First-principles data

When interstitial C at the Σ9 (221)[1-10] symmetric tilt grain boundary in CsCl-type RuAl (one solute atom per 0.80 nm²) is calculated with r2SCAN (remark: not checked against measurements), the energy of the solute at its most stable segregation site minus that at an interstitial site in bulk RuAl is -0.97 eV.